According to MS1, ordered LiAl0.5Ga0.5Te0.5Se1.5 [P1] (remark: doubtful: it includes the strain energy of another functional's geometry) has an enthalpy of mixing ΔH_mix from the Pc end members Li2AlGaTe4 and Li2AlGaSe4 of 10.64 meV atom⁻¹.